First-principles data

I-43d Bi4Ge3O12(100) on P-31m Li2ZrF6(10-10); r2SCAN+rVV10 with HSE06 band edges (remark: this method missed its lab check); barrier height for electrons going from the substrate to the film: -1.69 eV
I-42d MgGeP2(001)/Fd-3m Ge(100) heterojunction; hybrid DFT (HSE06) (remark: this method missed its lab check); barrier height for electrons going from the substrate to the film: 0.26 eV
Fd-3m Ge(110)/P-4m2 Ga2AsP(112) [zincblende (110)] heterojunction, lattice match 2; r2SCAN+rVV10 with dielectric-dependent hybrid r2SCAN band edges (remark: not checked against measurements); barrier height for electrons going from the substrate to the film: -0.40 eV
Fm-3m PbS(100)/Fm-3m HfO2(111) heterojunction; r2SCAN+rVV10 with HSE06 band edges (remark: this method missed its lab check); barrier height for electrons going from the substrate to the film: -2.51 eV
Fm-3m Rb2S(110) on P4/nmm BiOF(001); r2SCAN+rVV10 with HSE06 band edges (remark: this method missed its lab check); barrier height for electrons going from the substrate to the film: 0.57 eV
P4/nmm BiOI(001)/F-43m ZnSe(100) heterojunction; r2SCAN+rVV10 with HSE06 band edges (remark: this method missed its lab check); barrier height for electrons going from the substrate to the film: -2.13 eV
Fd-3m ZnGa2O4(100)/Fm-3m AgCl(100) heterojunction; r2SCAN+rVV10 with HSE06 band edges (remark: this method missed its lab check); barrier height for electrons going from the substrate to the film: 0.41 eV
Pna21 BeSiN2(010)/Pnma PbBr2(100) heterojunction; r2SCAN+rVV10 with HSE06 band edges (remark: this method missed its lab check); barrier height for electrons going from the substrate to the film: 2.90 eV